Simulation summary

compound; case; theory; remark; ΔE vs. perovskite [meV per formula unit]
hexagonal 4H polymorph of SrCeO₃; cell relaxed at zero pressure; HSE06 on r²SCAN+rVV10 geometries; "not checked against measurements; the 4H hexagonal cell is probably only metastable; the 4H hexagonal cell's phonons weren't tested"; 467.4
defect-pyrochlore BaSnO3; stress-free; DFT (PBEsol); "not checked against measurements; the defect-pyrochlore cell's phonons weren't tested"; 1263.9
ilmenite polymorph of BaZrO₃; cell relaxed at zero pressure; r²SCAN+rVV10; "not checked against measurements; the ilmenite-type cell's phonons weren't tested"; 708.7
ilmenite polymorph of SrHfO₃; cell relaxed at zero pressure; HSE06 on r²SCAN+rVV10 geometries; "not checked against measurements; the ilmenite-type cell's phonons weren't tested"; 347.3
hexagonal 4H polymorph of SmScO₃; cell relaxed at zero pressure; r²SCAN+rVV10; "not checked against measurements; the 4H hexagonal cell's phonons weren't tested"; 638.4
defect-pyrochlore-structured KTaO₃; cell relaxed at zero pressure; HSE06 on r²SCAN+rVV10 geometries; "not checked against measurements; the defect-pyrochlore cell's phonons weren't tested"; 109.3
ilmenite polymorph of YAlO₃; cell relaxed at zero pressure; DFT-LDA; "not checked against measurements; the ilmenite-type cell's phonons weren't tested"; 981.7
hexagonal 4H polymorph of LaAlO₃; cell relaxed at zero pressure; r²SCAN+rVV10; "not checked against measurements; the 4H hexagonal cell's phonons weren't tested"; 399.0
defect-pyrochlore-structured CaZrO₃; cell relaxed at zero pressure; DFT-LDA; "not checked against measurements; the defect-pyrochlore cell is probably only metastable; the defect-pyrochlore cell's phonons weren't tested"; 1778.3
defect-pyrochlore NaNbO3; stress-free; HSE06 on r²SCAN+rVV10 geometries; "not checked against measurements; the defect-pyrochlore cell is probably only metastable; the defect-pyrochlore cell's phonons weren't tested"; 478.2
defect-pyrochlore KNbO3; stress-free; DFT (PBEsol); "not checked against measurements; the defect-pyrochlore cell's phonons weren't tested"; 263.5
4H hexagonal SrZrO3; stress-free; DFT (PBEsol); "not checked against measurements; the 4H hexagonal cell's phonons weren't tested"; 592.2
hexagonal 4H polymorph of LaYbO₃; cell relaxed at zero pressure; HSE06 on r²SCAN+rVV10 geometries; "not checked against measurements; the 4H hexagonal cell is probably only metastable; the 4H hexagonal cell's phonons weren't tested"; 561.8
ilmenite polymorph of NdScO₃; cell relaxed at zero pressure; DFT (PBEsol); "not checked against measurements; the ilmenite-type cell's phonons weren't tested"; 574.3
ilmenite-type GdScO3; stress-free; DFT (PBEsol); "not checked against measurements; the ilmenite-type cell's phonons weren't tested"; 343.8
defect-pyrochlore-structured CaSnO₃; cell relaxed at zero pressure; DFT-LDA; "not checked against measurements; the defect-pyrochlore cell's phonons weren't tested"; 1432.0
defect-pyrochlore-structured AgNbO₃; cell relaxed at zero pressure; r²SCAN+rVV10; "not checked against measurements; functionals give different forms of the defect-pyrochlore cell; the defect-pyrochlore cell's phonons weren't tested"; 369.0
4H hexagonal CaGeO3; stress-free; DFT (PBEsol); "not checked against measurements; the 4H hexagonal cell's phonons weren't tested"; 243.2
ilmenite polymorph of LaScO₃; cell relaxed at zero pressure; DFT-LDA; "not checked against measurements; the ilmenite-type cell's phonons weren't tested"; 739.2
ilmenite-type NdGaO3; stress-free; r²SCAN+rVV10; "not checked against measurements; the ilmenite-type cell's phonons weren't tested"; 1104.3
ilmenite polymorph of LaGaO₃; cell relaxed at zero pressure; r²SCAN+rVV10; "not checked against measurements; the ilmenite-type cell is probably only metastable; the ilmenite-type cell's phonons weren't tested"; 1197.1
defect-pyrochlore BaTiO3; stress-free; HSE06 on r²SCAN+rVV10 geometries; "not checked against measurements; the defect-pyrochlore cell is probably only metastable; the defect-pyrochlore cell's phonons weren't tested"; 1707.7
hexagonal 4H polymorph of BiScO₃; cell relaxed at zero pressure; DFT (PBEsol); "not checked against measurements; the 4H hexagonal cell's phonons weren't tested"; 342.0
hexagonal 4H polymorph of NdLuO₃; cell relaxed at zero pressure; DFT-LDA; "not checked against measurements; the 4H hexagonal cell is probably only metastable; the 4H hexagonal cell is partly reconstructed; the 4H hexagonal cell's phonons weren't tested"; 679.8